Mg on Ga's site next to P on N's site in wurtzite GaN (P63mc) (charge 0, spin 1/2, about C3v symmetry, nucleus: Ga with 4 N at 1.93 to 1.98 Å, 4.92 Å from the atom with the most spin, mean of 3 alike) was studied in DD-PBE0 on HSE06 geometries (remark: rough, as it's sensitive to the k-mesh; the isotropic part lacks core polarization), where its Fermi contact term for ⁶⁹Ga equals -5.87 MHz and its Ga-69 dipolar hyperfine constant A_dip (A∥ = A_iso + 2A_dip) equals 2.89 MHz.